r²SCAN run on tetragonal CaSnS2 (100) surface [#129], 8.1 Å film finished: E_vac − E_CBM = 3.16 eV
r2SCAN+rVV10 run on chalcopyrite CdGeAs2 finished: calculated E_gap (HOMO-LUMO) = 0.165 eV
r2SCAN+rVV10+SOC run on LaGaAl3 [I4mm], (100) surface, 4.3 Å film (remark: doubtful) finished: D(E) averaged from about 0.2 eV below to about 0.2 eV above E_F = 0.619 states/eV per atom
SG4 run on tetragonal Ta3Mo2 [#123], neutral O interstitial defect, 40-atom cell finished: D(E) averaged from about 0.4 eV below to about 0.4 eV above E_F = 0.764 states/eV per atom
HISS+SOC run on monoclinic ordered CdS0.75Te0.25 (010) surface [#8], 10.6 Å film finished: calculated band gap = 2.61 eV
r2SCAN+rVV10 run on tetragonal Sr2CaMg3 (110) surface [#123], 5.7 Å film finished: electron work function = 2.79 eV
Hartree-Fock+SOC run on wolframite-type GaTaO4 finished: G_Hill = 115.2 GPa, Young's modulus (Voigt–Reuss–Hill average) = 300.0 GPa, Poisson's ratio (Voigt–Reuss–Hill average) = 0.302
r²SCAN run on triclinic Y5BiSc2O12 [#1] finished: median optical transition energy = 8.462 eV, formation energy referenced to the R-3 phases of Y3ScO6 and Bi3ScO6 = 6.629 meV atom⁻¹
r2SCAN+D3(BJ)-ATM run on trigonal ordered PtS0.8SeTe0.2 [#156], substitutional Al on the Pt site (site 3 of 5), 1 in 15 finished: substitutional energy = -1.12 eV
r2SCAN+D3(BJ) run on monoclinic ordered Hf0.25Zr0.5Ti0.25Te2 [#10] finished: formation energy from the elements = -0.98 eV/atom
r²SCAN run on rhombohedral Au6CuSn12 (0001) surface [#148], 7.6 Å film finished: mean nearest-neighbour (NN) spacing = 2.701 Å, slab thickness d between the centres of the outermost atoms = 6.134 Å, minimum atomic pair distance r_min = 2.598 Å
PBEsol run on monoclinic TlCuTiTe3 (010) surface [#11], 7.8 Å film finished: E_vac − E_CBM = 4.32 eV